{"formula": "monoclinic Bi4As2TeSe3", "sg": "Cm", "xc": "r2SCAN", "mean distance from the Te site to its first shell of neighbours [Å]": 2.891}
{"formula": "rhombohedral YAuTe2", "sg": "R-3m", "xc": "r2SCAN", "remark": "doubtful: two programs disagree under PBEsol", "mean distance from the Te site to its first shell of neighbours [Å]": 2.562}